Simulation summary

compound  symmetry  theory  density of states within about 0.2 eV of the Fermi level [states/eV per atom]  mean Fermi velocity [10⁵ m/s]  spin polarisation near the Fermi level [%]  shear modulus (Hill average) [GPa]  Young's modulus (Hill average) [GPa]  elastic constant C11 [GPa]
MnSeTe  P3m1, No. 156  r²SCAN+rVV10  0.361  5.171  63.98  15.07  39.78  84.39